Computed values

When the band of the symmetric Hf-Cl stretch of Cl bonded to Hf (one mode per cell) at the reacting site after the step O-H* + HfCl4 → O-HfCl3* + HCl on α-quartz SiO₂(0001) covered with geminal silanols at a density of 9.7 nm⁻² (1.4 nm² per periodic cell) is calculated with DFT (PBEsol) (remark: the product may have lower forms), the average bond length for the stretching mode is 2.350 angstrom.